Neutral Cs on the Sr site in cesium strontium fluoride (CsSrF3) (P4/mbm) (40-atom cell) was studied in HISS, where its calculated width of the largest electronic gap close to EF equals 7.678 eV, its calculated HOMO-LUMO gap equals 0.842 eV, its total spin moment ms of the cell equals 1 Bohr magnetons and its maximum spin magnetic moment on a single atom equals 0.252 Bohr magnetons. Within r²SCAN0, Co substituting for In in InSiTe3 (P-31m) (1 in 6) is found to have a calculated width of the largest electronic gap close to EF of 1.923 eV and a calculated HOMO-LUMO gap of 1.923 eV. SnGe2SiSe8 (P2) was studied in GW (G0W0 from r²SCAN), where its calculated width of the largest electronic gap close to EF equals 2.865 eV and its calculated HOMO-LUMO gap equals 2.865 eV. Within HSE06+D3(BJ), Ge incorporated on the Sn sublattice (next to 5 Se and 1 Te) in Sn2Se3Te (Pm) (1 in 8) is found to have a calculated width of the largest electronic gap close to EF of 0.294 eV and a calculated HOMO-LUMO gap of 0.294 eV. In incorporated on the Al sublattice in AlB2N3 (P6_3mc) (12.5% In) was studied in DFT-LDA, where its calculated width of the largest electronic gap close to EF equals 3.112 eV and its calculated HOMO-LUMO gap equals 3.112 eV. delafossite LaCuO2 was studied in HSE06 hybrid DFT, where its calculated width of the largest electronic gap close to EF equals 3.827 eV and its calculated HOMO-LUMO gap equals 3.827 eV. Within DFT (PBEsol), InAl3P2As2 (R3m) is found to have a calculated width of the largest electronic gap close to EF of 1.208 eV and a calculated HOMO-LUMO gap of 1.208 eV. A neutral vacant Se site (site 3 of 4) in potassium chromium selenide (KCr5Se8) (C2/m) (28-atom cell) was studied in HSE06 hybrid DFT, where its calculated width of the largest electronic gap close to EF equals 0.409 eV, its calculated HOMO-LUMO gap equals 0.298 eV, its total spin moment ms of the cell equals 32 Bohr magnetons and its maximum spin magnetic moment on a single atom equals 3.547 Bohr magnetons. Al incorporated on the Zn sublattice (site 4 of 7) in Zn7S4Se3 (Cm) (1 in 14) was studied in DFT-LDA, where its calculated width of the largest electronic gap close to EF equals 1.389 eV and its calculated HOMO-LUMO gap equals 0.000 eV. Within MS2, Pb incorporated on the Na sublattice (site 2 of 2) in sodium cadmium titanium oxide (Na2CdTiO4) (I-4) (25% Pb) is found to have a calculated width of the largest electronic gap close to EF of 2.239 eV and a calculated HOMO-LUMO gap of 0.000 eV. Neutral Pd on the Ca site in calcium palladium oxide (CaPdO3) (Cmcm) (30-atom cell) was studied in GW (G0W0 from r²SCAN), where its calculated width of the largest electronic gap close to EF equals 1.206 eV and its calculated HOMO-LUMO gap equals 1.206 eV. GaAl5PAs5 (Pmm2) was studied in GW (G0W0 from PBEsol), where its calculated width of the largest electronic gap close to EF equals 1.594 eV and its calculated HOMO-LUMO gap equals 1.594 eV. Br incorporated on the S sublattice (site 3 of 3) in Zn2SSe (Pm) (1 in 6) was studied in HSE06 hybrid DFT, where its calculated width of the largest electronic gap close to EF equals 2.369 eV and its calculated HOMO-LUMO gap equals 0.000 eV. When undoped MgTiO3 (geikielite, R-3) is measured, the band gap is 3.7 eV. Within r2SCAN meta-GGA, H incorporated on the O sublattice in LiNbO3-type MgTiO3 (R3c) (1 in 24) is found to have a calculated width of the largest electronic gap close to EF of 3.391 eV and a calculated HOMO-LUMO gap of 0.240 eV. A neutral Cl vacancy in Cs2MoCl4I2 (I4/mmm) (36-atom cell) was studied in LC-ωPBE (remark: doubtful: the k-mesh, or the interpolation on it, may be too coarse), where its calculated width of the largest electronic gap close to EF equals 2.460 eV and its calculated HOMO-LUMO gap equals 2.460 eV. 2H delafossite CuAlO2 was studied in PBEsol+D3, where its calculated width of the largest electronic gap close to EF equals 1.932 eV and its calculated HOMO-LUMO gap equals 1.932 eV. Within M11, Ba2CaB2S6 (C2/m) is found to have a calculated width of the largest electronic gap close to EF of 7.677 eV and a calculated HOMO-LUMO gap of 7.677 eV. Measurements on undoped TiS3 (P21/m) find a band gap of 1.3 eV. Within r²SCAN+rVV10, Mn incorporated on the S sublattice (site 1 of 3) in titanium sulfide (TiS3) (P2_1/m) (1 in 24) is found to have a calculated width of the largest electronic gap close to EF of 0.274 eV and a calculated HOMO-LUMO gap of 0.016 eV. Within HSE06 hybrid DFT, magnesium zinc oxide (Mg4Zn3O7) (I4/mmm) is found to have a calculated width of the largest electronic gap close to EF of 3.732 eV and a calculated HOMO-LUMO gap of 3.732 eV. Within HSE06 hybrid DFT, a neutral Cs vacancy in Cs2SiH6 (Fm-3m) (36-atom cell) is found to have a calculated width of the largest electronic gap close to EF of 3.260 eV, a calculated HOMO-LUMO gap of 0.000 eV, a total spin moment ms of the cell of 1 Bohr magnetons and a maximum spin magnetic moment on a single atom of 0.022 Bohr magnetons. Y2GeO5 (C2/c) was studied in DFT-LDA, where its calculated width of the largest electronic gap close to EF equals 4.169 eV and its calculated HOMO-LUMO gap equals 4.169 eV. Neutral Te on the Se site in Bi3Te2Se (P-3m1) (36-atom cell) was studied in B1WC (remark: doubtful), where its calculated width of the largest electronic gap close to EF equals 0.228 eV and its calculated HOMO-LUMO gap equals 0.228 eV. Within HSE06 hybrid DFT, yttrium scandium gallium nitride (Y6ScGaN8) (R-3m) is found to have a calculated width of the largest electronic gap close to EF of 1.249 eV and a calculated HOMO-LUMO gap of 1.249 eV. Within HSE06+D3(BJ), P incorporated on the S sublattice (site 7 of 7) in W4S7Te (Pm) (1 in 28) is found to have a calculated width of the largest electronic gap close to EF of 0.829 eV and a calculated HOMO-LUMO gap of 0.000 eV.